First-principles data

Formula, Symmetry, Method, Surface energy σ [J/m2]
Ca3Ag2Al7(01-15) surface, "R-3m, rhombohedral", r²SCAN, 1.06
Ca7Sb3O2(001) surface, "I4/mmm, tetragonal", r²SCAN, 0.49
La3InTe2(010) surface, "Immm, orthorhombic", r²SCAN, 0.55
Zr2MnFe3(0001) surface, "R-3m, rhombohedral", r²SCAN, 2.28